{"compound": "Ir deposited on Ir(111) by thermal ALD with alternating Ir(MeCp)(CHD) and O3 pulses", "system": "doses: 10 Pa for 2 s then 100 Pa for 10 s, with 5 s purges, chd: 1,3-cyclohexadiene", "method": "a mean-field microkinetic model on optB88-vdW//rev-vdW-DF2 (worse than guessing on published processes)", "remark": "this model missed its lab check; the model has no sink for the precursor's carbon, so any that stays limits growth; saturation is unsure, as dense layers rebuild the surface; self-limited growth; the outcome rests on a by-product's vapour pressure, which is very unsure", "net Ir atom uptake per ALD cycle at 400 °C [atoms/nm²]": 0.62}